First-principles data

According to r²SCAN, a Ga atom (neighbours O at 1.80, 1.84, 1.87 and 1.90 Å; nearest metal In at 3.04 Å; 4.0 Å from the defect) at an O vacancy with one H 2.3 Å away (charge 0; as H on metal; the missing O was bonded to 2 In and 1 Ga; the metals nearest to the vacant site are Ga at 1.6 Å, In at 1.9 Å, In at 3.3 Å, In at 3.4 Å and Ga at 3.6 Å) in amorphous In-Ga-Zn oxide (In:Ga:Zn = 2:3:1) (remark: a learned potential made the glass; this form is never the stable one in HSE06) has a N_s↑ − N_s↓ in the atom's PAW sphere of 0.002 electrons, a p-orbital spin population in the atom's PAW sphere of 0.002 electrons and a d component of the site-projected spin magnetisation (PAW sphere) of 0.001 electrons.